a-SiO2/a-InGaZnO4 stack, Ga atom (bonded to 4 O at 1.81 to 1.89 Å; 2.2 Å from the defect's centre; 4.4 Å into the amorphous InGaZnO4 from the interface) at a Ga vacancy with added 2 H (charge -1; 2.4 Å into the amorphous InGaZnO4 from the interface) in a stack | HSE06 ΔSCF (remark: atoms' shifts narrowly missed their lab check; one small model of the interface; includes a wider rearrangement of the stack; atoms move off their sites) | Ga 2p chemical shift from the average binding energy in the bulk-like region of the amorphous InGaZnO4 in the absence of the defect -0.04 eV
elementary step Si2H6* → SiH3SiH2* + H* on the Si termination of tetragonal MoSi2(112) at 8.1 nm⁻² Cl precoverage, periodic surface cell of 1.24 square nanometres | harmonic transition-state theory on optB88-vdW//rev-vdW-DF2 (remark: the same calculation in rev-vdW-DF2 missed its lab check on clean surfaces' barriers; the layer has a lower arrangement that the search missed; the saddle has no imaginary mode on a rigid slab; the surface itself rearranges; the layer rearranges into a higher form than its reference, and a lower one may exist; may include a further rebuilding of the surface) | log10 of the reactive sticking coefficient at 300 °C, neglecting site blocking by the layer -8.5